## V2Fe3Pt4 (space group C2/m)
DFT (r2SCAN) results
shear modulus G: 96.9 GPa
E: 251 GPa
Poisson's ratio ν: 0.29
calculated density: 13.9 g/cm^3
bulk modulus B: 203 GPa
universal anisotropy index A^U: 0.95

## tetragonal MnNbPd2 (space group #123)
DFT (r2SCAN) results
enthalpy of formation: -0.30 eV atom⁻¹

## rhombohedral Ba2O6TeZn (space group #166)
DFT (r2SCAN) results
electron mass m* in the basal (ab) plane: 0.34 m_0
electron effective mass along [001]: 0.62 m_0

## DyReB4 (space group Pbam)
DFT (r2SCAN) results
real relative permittivity (n² − k²) at 633 nm: 8.0
imaginary permittivity ε″ at 633 nm: 16

## monoclinic K3O12S3Yb (space group #9)
DFT (r2SCAN) results
dE_g/dP: 17.6 meV/GPa
calculated band gap volume deformation potential: -0.59 eV
calculated V(∂E_g^dir/∂V): -0.63 eV
d ln μ/d ln V of the magnetic moment μ: 0.00
bulk modulus B: 33.7 GPa

## monoclinic Cu3F12Rb2Y (space group #5)
hybrid DFT (HSE06) results
calculated smallest direct band-gap energy E_g,dir: 1.73 eV

## monoclinic Ge4Ru2Y3 (space group #12)
DFT (r2SCAN) results
free-carrier plasma frequency: 2.81 eV
RMS Fermi velocity: 3.62 ×10⁵ m/s
product of resistivity and mean free path: 24.0 ×10⁻¹⁶ Ω m²
minimum plasma frequency: 1.99 eV
maximum Drude plasma frequency: 3.14 eV
resistivity × MFP along the best axis: 18.7 ×10⁻¹⁶ Ω m²

## IrPd2Al3 (space group P4/mmm)
DFT (r2SCAN) results
average Bader charge of Ir: -2.54 e
average Bader charge of Pd: -1.73 e
average Bader charge of Al: 2.00 e

## orthorhombic CuKS3Th (space group #63)
DFT (r2SCAN) results
n(K 3p) per atom summed over filled states: 6.0
mean energy of the filled potassium 3p states measured from the valence band edge: -13.41 eV
n(Cu 3d) per atom summed over filled states: 9.7
mean energy of the filled copper 3d states measured from the valence band edge: -1.51 eV
n(Th 6d) per atom summed over filled states: 2.3
n(Th 5f) per atom summed over filled states: 0.7

## tetragonal Ge2LaV2 (space group #139)
DFT (r2SCAN) results
free-carrier plasma frequency: 2.40 eV
RMS Fermi velocity: 2.56 ×10⁵ m/s
product of resistivity and mean free path: 24.1 ×10⁻¹⁶ Ω m²
minimum plasma frequency: 1.03 eV
maximum Drude plasma frequency: 2.84 eV
resistivity × MFP along the best axis: 17.7 ×10⁻¹⁶ Ω m²

## Hf2Al3Ge3 (space group P-4m2)
DFT (r2SCAN) results
average Bader charge of Hf: 1.24 e
average Bader charge of Al: 0.51 e
average Bader charge of Ge: -1.33 e

## orthorhombic Bi2GeRh3 (space group #36)
DFT (r2SCAN) results
n(Rh 4d) per atom summed over filled states: 8.4
E_F-referenced center of mass of the occupied Rh 4d partial DOS: -2.50 eV
n(Ge 4s) per atom summed over filled states: 1.4
E_F-referenced center of mass of the occupied Ge 4s partial DOS: -9.22 eV
n(Ge 4p) per atom summed over filled states: 2.6
E_F-referenced center of mass of the occupied Ge 4p partial DOS: -3.80 eV

## C8H13NO3S (space group P21)
r2SCAN+rVV10 results
CBM effective mass: 3.50 m_0

## K3P6N11 (space group P4132)
DFT (r2SCAN) results
main component V_zz of the EFG tensor at P: 4.93 ×10²¹ V/m²
P-site field-gradient asymmetry parameter: 0.71

## triclinic BaCoLaNbO6 (space group #1)
r2SCAN+U results
total magnetic moment per atom: 0.00 Bohr magnetons per atom

## orthorhombic SbTa2V (space group #40)
DFT (r2SCAN) results
average Bader charge of Ta: 0.28 e
average Bader charge of V: 0.58 e
average Bader charge of Sb: -1.13 e